Computed values

Mg4NbPd5 [P4/mmm, No. 123] by r2SCAN -> cell length a 2.982 angstrom, cell parameter along the c axis 17.68 angstrom
K2YSbS4 [P2/m, No. 10], neutral point defect Sb(S) (next to 2 Sb and 1 Y), 32-atom cell by PBEsol -> total magnetic moment per cell 0.992 μB, maximum atom-resolved spin moment 0.165 μB
Ir4Rh3 [I4/mmm, No. 139], (001) slab, 13.3 Å film by PBEsol -> surface energy γ 2.7 J/m^2
Rh2B [Pnnm, No. 58], (001) slab, 4.7 Å film by rev-vdW-DF2 -> work function 5.4 eV
MnAl [I4_1/amd, No. 141], (101) slab, 6.6 Å film by PBEsol+SOC -> DOS near EF (about ±0.2 eV) 0.852 states/eV per atom, maximum atom-resolved spin moment 3.410 μB, highest atom-resolved orbital moment mL in absolute value 0.018 μB
In2Al2AsSb3 [P3m1, No. 156], neutral point defect V(Al) (next to 1 As and 3 Sb), 32-atom cell by PBEsol (remark: doubtful: the moment doesn't fit the electron count, so bands are partly filled on this k-mesh) -> calculated HOMO-LUMO energy gap ΔEHL 0.000 eV
HfNb2VN4 [P3m1, No. 156], (11-20) slab, 7.4 Å film by PBEsol -> net spin moment 0.1 μB per atom
Nb2VW [Fm-3m] by HSE06 -> DOS near EF (about ±0.2 eV) 1.054 states/eV per atom, Fermi-surface average of vF 6.095 10⁵ m/s
Ga2AsBi [I-42d, No. 122], (110) slab, 19.1 Å film by LDA (remark: doubtful: the gap is so narrow that the bands may be crossed or inverted) -> calculated direct band gap 0.143 eV
HfZr4SSe9 [Cm, No. 8] by rev-vdW-DF2 (remark: doubtful: the gap is so narrow that the bands may be inverted) -> electron effective mass 0.44 mₑ
Mn3Zn2Ga2 [C2/m, No. 12], neutral point defect He(i), 28-atom cell by PBEsol (remark: doubtful: the result may have an error that comes from the set-up or the analysis) -> maximum atom-resolved spin moment 2.985 μB
InGa3As4 [Pm, No. 6] by r2SCAN -> cell length a 6.715 angstrom, b-axis length 4.066 angstrom, cell parameter along the c axis 7.068 angstrom
CaPd4Ge2 [P4_2/mnm, No. 136], (001) slab, 3.9 Å film by r2SCAN -> mean nearest-neighbour (NN) spacing 2.516 angstrom, slab thickness between the outermost nuclei 2.203 angstrom, minimum nearest-neighbour distance 2.431 angstrom
Ba3NiO4 [R-3c, No. 167], point defect Re(Ni), 1 in 4 by r2SCAN+rVV10 -> total magnetic moment per cell 7 μB, maximum atom-resolved spin moment 1.303 μB
Pt3NiSe8 [R-3m, No. 166], point defect Br(Se) (next to 3 Pt), 1 in 32 by r2SCAN+D3(BJ) -> cell length a 7.285 angstrom, cell parameter along the c axis 17.08 angstrom, average distance from the impurity site to the 3 nearest atoms 2.615 angstrom, relative change in volume per atom 0.361 %
K2Pb2Ge2O7 [P-3, No. 147] by HSE06 -> mean atomic volume 18 Å³ per atom
Y2Pt5Cu5 [Pmmm, No. 47], neutral point defect H(i), 24-atom cell by HSE06 -> DOS near EF (about ±0.4 eV) 0.252 states/eV per atom
SrMgAu [Pnma, No. 62] by PBEsol -> DOS near EF (about ±0.4 eV) 0.535 states/eV per atom
Co2Ga2Ge [P-3m1, No. 164] by PBEsol -> mean atomic volume 13 Å³ per atom
Sr2MgPt2Sn3 [Cm, No. 8], (010) slab, 6.6 Å film by PBEsol -> DOS near EF (about ±0.2 eV) 0.556 states/eV per atom
TiW2AlC2 [P63/mmc], Si substituting for Al, 1 in 8 by GAM (remark: doubtful: it includes the strain energy of another functional's geometry) -> substitution energy E_sub 0.2 eV
Sc3GaO [Cmcm, No. 63], (110) slab, 9.5 Å film by HISS -> work function 3.0 eV
Ti7NbN8 [R-3m, No. 166], point defect Bi(Ti) (site 1 of 4), 14.3% Bi by LAK -> DOS near EF (about ±0.4 eV) 0.355 states/eV per atom
CrNi2 [I4/mmm, No. 139], (001) slab, 16.0 Å film by r2SCAN -> mean nearest-neighbour (NN) spacing 2.431 angstrom, slab thickness between the outermost nuclei 14.13 angstrom, minimum nearest-neighbour distance 2.422 angstrom
AgCuAu2Sn2 [Cmme] by r2SCAN -> calculated energy band gap 0.0 eV
Hf2VSnS8 [P2/m, No. 10], freestanding sheet, 1 layer by r2SCAN -> maximum atom-resolved spin moment 1.077 μB
Ca2Bi2O7 [Imma] by SOGGA11 -> mean atomic volume 15 Å³ per atom
MoInO4 [P2_1/c, No. 14], (001) slab, 7.3 Å film by TASK -> calculated energy band gap 1.9 eV
Hf3Zr2S6Se4 [P3m1, No. 156], neutral point defect O(i), 45-atom cell by r2SCAN+D3(BJ) -> maximum change in position of a host atom 2.402 angstrom
In6PAs5 [R3, No. 146], point defect Sn(As) (site 2 of 3), 1 in 20 by MS-B86bl -> calculated HOMO-LUMO energy gap ΔEHL 0.000 eV
Ga2Ti2O7 [P2_1/c, No. 14], neutral point defect V(Ti), 44-atom cell by HSE06 -> calculated width of the largest electronic gap close to EF 2.208 eV, calculated HOMO-LUMO energy gap ΔEHL 1.206 eV, total magnetic moment per cell 2 μB, maximum atom-resolved spin moment 0.601 μB
LaSbO4 [I4_1/a, No. 88] by r2SCAN -> mean atomic volume 14 Å³ per atom